| Formula | Theory | Remark | Induced surface stress [N/m] |
|---|---|---|---|
| hydrogen on the Si(111) surface strained by +1% | PBEsol | counted from the hydrogen-terminated face | 0.000 |